Task: estimate the HSE06 on r2SCAN geometries result for an O atom (neighbours Ga at 1.85 Å (which has 3 O), Ga at 1.92 Å (5 O), In at 2.30 Å (5 O); 2.5 Å from the defect) at an O vacancy with one H 2.3 Å away (charge 0; as H on metal; the missing O was bonded to 2 In and 1 Ga; the metals nearest to the vacant site are Ga at 1.7 Å, In at 1.8 Å, In at 2.5 Å, Ga at 2.9 Å and Zn at 3.1 Å) in amorphous oxide with a metal composition of In:Ga:Zn = 2:3:1 (remark: not checked against measurements; a learned potential made the glass; this form is never the stable one in HSE06).
Answer: contact hyperfine parameter for O-17 -38.2 MHz, ¹⁷O HFC tensor principal value of least magnitude -31.7 MHz, intermediate-magnitude principal component of the oxygen-17 hyperfine interaction -32.1 MHz and oxygen-17 principal hyperfine parameter A of largest magnitude -50.9 MHz

Task: estimate the harmonic transition-state theory on rev-vdW-DF2 result for the reaction N2H4* → 2 NH2* on Ru(10-15) precovered with 1.2 dmbd per nm² (1.69 nm² cell, dmbd: 2,3-dimethylbutadiene) (remark: this method missed its lab check on clean surfaces' barriers; any barrier to entering the layer is left out).
Answer: log10 of the unblocked reaction probability per gas-surface encounter at 300 °C (no blocking by the layer) 0.0

Q: What does ωB97X-D3(BJ) give for the transition state of the gas-phase abstraction ScCl3 + GeH3 → ScCl2 + GeH3Cl (doublet path)?
A: The absolute frequency of the imaginary mode is 124 cm-1, the length of the additional Sc-Ge bond between the two reactants is 3.07 Å, the Mayer bond order of the additional Sc–Ge bond between the two reactants is 0.27, the overall charge on the first reactant's atoms by Hirshfeld (stockholder) partitioning is -0.30 e and the excess of spin-up over spin-down electrons on the first reactant's atoms is 0.83.

Task: estimate the r2SCAN molecular dynamics result for one impact of a neutral 25 eV Ar atom on β-Si3N4(0001) with 6.0 NH2 and 6.0 NH per nm², after adding 5.3 HCl per nm² (incident along the normal, on a line that passes 1.56 Å from Cl 2.5 Å above the top and 0.60 Å from H 0.7 Å above the top, slab at 0 K, depths below the host's highest atom, negative above it) (remark: one trajectory, not a mean).
Answer: increase in potential energy at t = 1.2 fs -0.01 eV, increase in potential energy at t = 7.1 fs 0.10 eV, increase in potential energy at t = 13 fs 0.80 eV, increase in potential energy at t = 19 fs 3.11 eV, increase in potential energy at t = 25.3 fs 4.68 eV and increase in potential energy at t = 32.1 fs 2.25 eV

Task: estimate the PBE0-D3(BJ) on r2SCAN+rVV10 geometries result for the reaction Sn-O + HCl → Sn-Cl + H-O of one molecule with one Sn-O bond in non-crystalline SnO₂ (for cleavage of one 2.05 Å bond selected for a low transition-state energy, where the attacked Sn has 5 O neighbors and the departing O has 3 Sn neighbors, with angles of 106° and 126° to the bond at that O) (remark: a learned potential made the glass).
Answer: calculated E_g (Γ point, unreacted cell without the molecule) 3.08 eV

Q: What does r²SCAN give for cleavage through a sheet of interstitial F in the (111) plane of Ir (iridium) (space group Fm3̄m, cubic) (1 F per 4 primitive in-plane unit cells (planar density 3.91 × 10¹⁴ cm⁻²), electrically neutral cell, fracture plane between layers initially 2.22 Å apart) (remark: r2SCAN probably overstates the clean faces' magnetism)?
A: The decohesion energy for complete rigid separation is 2.036 J/m².

Q: What does LAK on r2SCAN geometries give for an O atom (of a hydroxyl; neighbours Ga at 1.83 Å (which has 4 O), In at 2.19 Å (6 O); H at 0.973 Å; 0.97 Å from the defect) at interstitial H (charge -1; as a hydroxyl; nearest metals Ga at 2.3 Å, In at 2.6 Å, In at 2.8 Å, In at 2.8 Å and Ga at 3.0 Å) in amorphous In-Ga-Zn oxide (In:Ga:Zn = 3:1:2) (remark: such values missed their lab check; a learned potential made the glass; it may ionize in a larger cell; metals trap two of the electrons, and in HSE06 such forms are almost never as stable as charge +1; the sign means little, as η is near 1)?
A: The ¹⁷O C_Q is -6.24 MHz and the electric-field-gradient (EFG) asymmetry η is 0.81.

Q: What does ωB97X-D3(BJ) give for gaseous SiF2(CH3)(N(CH3)2)?
A: The net dipole moment is 2.66 D.